Calculations on the band of the O-H stretch of hydrogen-bonded OH bonded to Si (the lower in wavenumber of 2 such; one mode per cell) at the reacting site after the step O-Ru(C5H5)(CO)2* + H2O → O-Ru(OH)(CO)2* + CpH (earlier: RuCpEt(CO)2 binds at O-H and loses Et as C2H6) on α-cristobalite SiO2(101) with 4.9 single silanols per nm² (1.6 nm² cell) with r²SCAN+rVV10 (remark: such values missed their lab check in r2SCAN+rVV10; the product may have lower forms) yield a harmonic frequency ω of 2713 cm^-1 and a vibrational wavenumber in the harmonic approximation with hydrogen exchanged for deuterium of 1988 cm^-1.
Calculations on the etch step (*N)2SiF2 + HF(g) → (*N)SiF3 + *NH (HF breaking the Si-N back bond; once the site has reacted with 1 HF) on (10-10)-oriented β-Si3N4 covered by NH2 and NH species at respective areal densities of 4.5 and 4.5 per nm² (supercell cross-section 1.32 nm²) with r²SCAN+rVV10 yield a HOMO level of the slab before the etch step (E_vac = 0) of -4.94 eV, a slab LUMO energy vs. vacuum before the reaction step of -0.83 eV and a difference in outward supercell dipole between the transition state and the starting surface (TS minus surface) of -0.28 e Å.
With DD-r²SCAN, we obtain for a vacancy of F next to a vacancy of F in CaF2 (Fm-3m) (in its lowest form at each charge) (remark: the supercell may bias an open shell's anisotropy; not checked against measurements) a lowest eigenvalue of the elastic dipole tensor in charge state -1, with the Fermi level at the VBM (positive for lattice expansion) of 4.9 eV, a second-largest principal value of the elastic dipole tensor P_ij at q = -1 with the Fermi level at the valence band edge (positive sign for expansion) of 5.0 eV and a largest principal value of the elastic dipole tensor in charge state -1 with the Fermi level at the VBM (positive for lattice expansion) of 6.6 eV.
Calculations on an O atom (neighbours Ga at 1.93 Å (which has 5 O), Ga at 1.94 Å (5 O), Zn at 2.04 Å (5 O), In at 2.16 Å (5 O)) in amorphous In-Ga-Zn-O (In:Ga:Zn = 1:3:2) (quenched, defect-free, sample ID 7, 1 eV broadening applied, energy calibrant: measured ZnO peak) with r²SCAN with a full core hole (remark: such values missed their lab check; a learned potential made the glass) yield a photon energy at which the O K-edge absorption cross section first reaches 0.25 Mb of 532.61 eV, an O K-edge absorption centroid position in the 528–548 eV window of 538.97 eV, an O K-edge XAS peak position (1st of 3 peaks) of 535.0 eV, an O K-edge absorption peak energy (2nd of 3 peaks) of 540.0 eV and an oxygen K-edge NEXAFS peak position (3rd peak out of 3) of 542.6 eV.
Calculations on monoclinic β-Ga2O3 (C2/m) with 1.67% of the Ga atoms replaced by Tl (6.3×10²⁰ cm⁻³) (periodic neutral impurity centers of C_1h symmetry, 6 O in the first coordination shell, pristine r2SCAN lattice vectors, non-SOC calculation) with LAK on r²SCAN geometries (remark: the same calculation in HSE06 missed its lab check; another form is close in energy, and other methods may prefer it) yield a computed ΔE_g on doping (host-like band edges) of -0.071 eV.
With HSE06 on r²SCAN geometries, we obtain for the metal atom (of those within 4 Å) whose 1s level changes most at an O vacancy (charge +2) in amorphous In-Ga-Zn-O (In:Ga:Zn = 3:1:1) (remark: such values missed their lab check, which had only other elements; a learned potential made the glass; some sites aren't minima in HSE06; some sites include a lasting rearrangement of the glass) a mean magnitude of the ¹¹⁵In quadrupolar coupling constant C_Q over 23 sites where that atom is In of 310 MHz, a smallest ¹¹⁵In NMR quadrupolar coupling magnitude C_Q among 23 sites where the atom in question is indium of 124 MHz, a ¹¹⁵In nuclear quadrupole coupling constant C_Q (absolute value, maximum over 23 indium sites) of 677 MHz, a SD (1σ) of abs(C_Q) for ¹¹⁵In over 23 In sites of 126 MHz, a mean absolute ¹¹⁵In NQCC (C_Q) for the 8 sites with 4 O in the first coordination shell of 371 MHz and a mean absolute ¹¹⁵In NQCC (C_Q) for the 14 sites with 5 O in the first coordination shell of 285 MHz.
Calculations on an ordered monolayer of the thiol C10H5F17S (R-SH → RS* + H*, R = 1H,1H,2H,2H-perfluorodecyl, H* on a surface anion) on α-Al2O3 (surface orientation (1-102), no adsorbates) with rev-vdW-DF2 (remark: not checked against measurements; a small difference, which magnifies errors) yield an energy change per molecule added on taking the packing density from 2.05 to 2.74 per nm² (negative if energy is released) of -1.9 eV and an energy change per molecule added on taking the packing density from 2.74 to 3.08 per nm² (negative if energy is released) of -0.8 eV.
With LAK with a full core hole on r²SCAN geometries, we obtain for an O atom (neighbours Ga at 1.87 Å (which has 4 O), Zn at 1.90 Å (4 O), Zn at 2.03 Å (4 O); 3.64 Å from the defect) at an O vacancy (charge 0; the missing O was bonded to 1 Ga and 2 Zn; nearest metals Zn at 1.3 Å, Ga at 1.6 Å, Zn at 2.2 Å, Zn at 3.4 Å and Ga at 3.4 Å) in amorphous ternary oxide containing gallium and zinc in a mole ratio of 1 to 2 (remark: such values missed their lab check; a learned potential made the glass) a change in oxygen K-edge X-ray absorption onset energy from that of the same atom without the defect of -0.33 eV and an O K-edge NEXAFS centroid shift referenced to the same atom without the defect of 0.20 eV.
Calculations on an O atom (bonded to 3 In and 1 Ga; 3.02 Å from the defect) at interstitial H (charge +1; as a hydroxyl; nearest metals In at 2.6 Å, Ga at 2.7 Å, In at 2.7 Å, In at 3.3 Å and In at 3.4 Å) in amorphous In-Ga-Zn-O (In:Ga:Zn = 10:1:1) with LAK on r²SCAN geometries (remark: such values missed their lab check; a learned potential made the glass; includes a lasting rearrangement of the glass) yield a ¹⁷O quadrupole coupling constant (C_Q) of -3.03 MHz.
Calculations on the first transition state in the aqueous cleavage of the Si-O bond of Si(CH2OH)(OH)2-OSiH3 (a cluster model of a low-k film or a silane's monolayer) by HF with H3O⁺ (3 further explicit waters, etchant at 1 mol/L, its parts already together, associative path; at this point: Si-F forms and H transfer) with ωB97M-V/SMD//B3LYP-D4 yield a Wiberg index of the scissile Si–O bond to the leaving group of 0.65, an IAO-derived charge of the silicon center of 1.80 e, an IAO atomic charge on the departing O atom of -1.02 e and a Wiberg bond index of the forming Si–F bond of 0.20.
With HSE06, we obtain for the complex formed by Ti incorporated on the Hf sublattice and an O monovacancy in monoclinic HfO2 (O site, CN = 3 (Hf), d_avg = 2.08 Å, M = 2 μB (q = 0), 1 μB (q = -1), metastable at q = -1) an offset ΔQ of the potential energy curve minima for charge states 0 and -1 of 3.26 amu^½ Å and a maximum displacement of any atom between the q = 0 and q = -1 geometries of 0.19 Å.
With RPBE ΔSCF on r²SCAN+rVV10 geometries, we obtain for an N atom (in C5H14NSi; bonded to 2 C and Si, and to Ti of the surface) of reacted SiMe3(NMe2) (split into C5H14NSi (on Ti) and H (on Ti)) on pristine titanium (0001) substrate (surface coverage 0.84 nm⁻²) (remark: its lab check passed, but had no case like this; other products may be lower) a BE(N 1s) relative to the Fermi edge with single-line experimental calibration of 399.43 eV.